Task: estimate the sX-LDA result for Ba2SrIrO6 in C2/m.
Answer: largest local magnetic moment (spin contribution) 1.837 μB

Q: What does LDA give for the (11-20) surface of Tl2GeF6 in P-3m1 (11.6 Å film)?
A: The E_vac − E_CBM is 3.21 eV.

Q: What does HSE06 give for neutral Fe in an interstitial position (Fe(i)) in silicon dioxide in P1 (48-atom cell, O-rich)?
A: The energy of formation is 3.69 eV.

Q: What does HSEsol give for a neutral vacant Nb site (Va(Nb)) (site 2 of 5) in AlNb14Ti in P4/mmm (32-atom cell)?
A: The near-Fermi-level density of states (DOS, window half-width ≈ 0.4 eV) is 0.848 states/eV per atom.

Task: estimate the SCAN+rVV10 result for the (001) surface of SiSn in I213 (14.3 Å film, hydrogen-capped) (remark: doubtful: it includes the strain energy of another functional's geometry).
Answer: surface formation energy with respect to the bulk and H2 molecules 0.104 J m-2

Q: What does PBEsol+U give for Ti6NO2(11-20) in P-31m (7.7 Å film)?
A: The work function is 3.59 eV.

Q: What does HSE06 give for a neutral Si-on-Ge antisite (Si(Ge)) in ordered Sn0.5Ge0.25Si0.25 in I-42d (32-atom cell, from the pure elements) (remark: doubtful: it includes the strain energy of another functional's geometry)?
A: The energy of formation is 0.24 eV.

Q: What does PBEsol give for a neutral vacant N site (Va(N)) (site 1 of 3) in Al2Ga6N3As5 in P1 (32-atom cell, from the pure elements)?
A: The energy of formation is 1.52 eV.

Q: What does HSEsol give for a neutral Pt-on-Al antisite (Pt(Al)) (4-fold site) in Al2PdPtCa in P4/nmm (30-atom cell)?
A: The near-Fermi-level density of states (DOS, window half-width ≈ 0.4 eV) is 0.364 states/eV per atom.

Task: estimate the PBEsol result for a Ni atom occupying a Mo lattice site (Ni(Mo)) in scheelite-type strontium molybdate(VI) in I4_1/a (1 in 4).
Answer: net μ_spin per cell 4 μB and largest local magnetic moment (spin contribution) 1.470 μB

Task: estimate the HSE06 result for Sn2Ti6O(111) in Fm-3m (4.8 Å film).
Answer: near-Fermi-level density of states (DOS, window half-width ≈ 0.2 eV) 0.663 states/eV per atom

Q: What does vdW-DF3-opt1 give for a neutral Ca-on-Ba antisite in BaCaAu2As2 in P-3m1 (24-atom cell, from the pure elements) (remark: doubtful: it includes the strain energy of another functional's geometry)?
A: The energy of formation is 0.65 eV.

Q: What does r2SCAN give for SrGeF in C2/m?
A: The electron effective mass is 0.09 m_0.

Task: estimate the HSE12s result for Au2GeBi2(110) in P-1 (7.7 Å film) (remark: doubtful: it includes the strain energy of another functional's geometry).
Answer: surface energy σ 0.32 J m-2

Task: estimate the PBEsol result for a neutral Sb vacancy in FrNa2SbS4 in I-42m (32-atom cell, from the pure elements) (remark: doubtful).
Answer: energy of formation 6.74 eV

Task: estimate the r2SCAN result for Au substituting for Fe (next to 8 Fe) in Fe3Al in Fm-3m (1 in 24).
Answer: ΔE_sub 1.03 eV

Task: estimate the PBEsol result for a Bi atom occupying a Mg lattice site (Bi(Mg)) in γ-dimagnesium silicate (6.25% Bi).
Answer: net μ_spin per cell 1 μB and largest local magnetic moment (spin contribution) 0.157 μB

Task: estimate the r2SCAN+SOC result for GaBa5Si2 in I4/mcm.
Answer: near-Fermi-level density of states (DOS, window half-width ≈ 0.4 eV) 0.834 states/eV per atom

Task: estimate the PBEsol result for the neutral Al self-interstitial (Al(i)) in Al2AgLiS4 in I-4 (32-atom cell).
Answer: theoretical largest energy gap near the Fermi level 1.056 eV and theoretical ε(lowest unoccupied) − ε(highest occupied) 0.000 eV

Task: estimate the HSE06 result for a neutral vacant Sn site (Va(Sn)) in SnIn2MgO6 in R3 (40-atom cell).
Answer: theoretical largest energy gap near the Fermi level 1.204 eV, theoretical ε(lowest unoccupied) − ε(highest occupied) 0.352 eV, net μ_spin per cell 4 μB and largest local magnetic moment (spin contribution) 0.675 μB

Task: estimate the PBEsol result for Li2RbF3(100) in I4/mmm (3.9 Å film).
Answer: E_vac − E_CBM 1.07 eV

Q: What does r2SCAN give for neutral H in an interstitial position (H(i)) in Ga4Cu3La in P4/mmm (32-atom cell)?
A: The largest displacement of a host atom is 0.082 Å.

Task: estimate the r2SCAN result for Zr3Ru2Sn3 in P-62m.
Answer: cell volume per atom 20.1 Å^3/atom

Task: estimate the PET-OMat-S+D3(BJ) (machine-learned potential) result for ScSbSe2Te in Cm.
Answer: cell volume per atom 26.7 Å^3/atom